DFT results

When tetragonal BiCa2Sb2 (P4/mbm) is calculated with r²SCAN+rVV10, the calculated band gap Eg is 0.00 eV.